Calculated properties

chlorine interstitial close to the SiO₂/Si₃N₄ interface (depth of 2.5 Å in amorphous SiO₂ from interface 2, 1 N neighbor(s) in charge state +1, 1 Si neighbor(s) in charge state -1) was studied in HSE (remark: one site in one model; this method missed its lab check; includes rebonding), where its vertical level above valence band of amorphous Si3N4 (charge 0 to -1) equals 2.62 eV, its relaxation energy after the vertical transition (charge 0 to -1) equals 1.40 eV, its vertical level above valence band of amorphous Si3N4 (charge -1 to 0) equals 0.02 eV, its relaxation energy after the vertical transition (charge -1 to 0) equals 1.19 eV and its mass-weighted displacement ΔQ between the charge states (0/-1) equals 5.6 amu^½ Å.